r²SCAN run on Fe4Pt5Cu [P4/mmm] finished: Fe 3d projected DOS at the Fermi level (states/eV per Fe atom) = 0.83, Pt 5d projected DOS at the Fermi level (states/eV per Pt atom) = 0.26, Cu 3d projected DOS at the Fermi level (states/eV per Cu atom) = 0.20